Simulation summary

The (310) facet of LaNi2Al3 (Cmcm, #63) (without spin polarization) was studied in DFT-r2SCAN, where its surface energy γ equals 1.62 J m⁻².

The (100) facet of Ba2NiGe2 (Cmmm, #65) (without spin polarization) was studied in DFT-r2SCAN, where its surface energy γ equals 0.70 J m⁻².

The (130) facet of Zn5TeS4 (I-4, #82) was studied in DFT-r2SCAN, where its surface energy γ equals 0.62 J m⁻².

Within r²SCAN+rVV10, the (0001) facet of BiInTeO6 (P312, #149) (another termination) (remark: may be polar) is found to have a surface energy γ of 1.99 J m⁻².